## N3Sc2Zr (space group Immm, #71)
HSE12s results
Debye temperature (elastic): 858.0 K

## BGa4Sb5 (space group R3m, #160)
PBEsol results
Debye temperature (elastic): 272.6 K

## BaOPoZn (space group P6_3mc, #186)
PBEsol results
Debye temperature (elastic): 196.8 K

## CaGa2N4Si (space group I-42m, #121)
PBEsol results
Debye temperature (elastic): 564.2 K

## Al3Ti2 (space group C2/m, #12)
HSE06 results
Debye temperature (elastic): 526.6 K

## TaMoPt4 (space group Pmmm)
PBEsol results
Debye temperature (elastic): 363.5 K

## CsF4Ga (space group P4/mmm, #123)
PBEsol results
Debye temperature (elastic): 323.0 K

## GaNaO4Zn2 (space group I-42m, #121)
PBEsol+U results
Debye temperature (elastic): 393.0 K